Simulation summary

| formula | space group | functional | strong-absorption onset (α = 10 μm⁻¹) [eV] | R at 589 nm [%] | optical constant n at 589 nm | optical extinction coefficient at a wavelength of 589 nm | optical constant n at 193 nm | optical extinction coefficient at a wavelength of 193 nm |
|---|---|---|---|---|---|---|---|---|
| RbLi2OCl | P4/mmm | r2SCAN meta-GGA | 4.346 | 7.324 | 1.742 | 0.000 | 1.900 | 0.434 |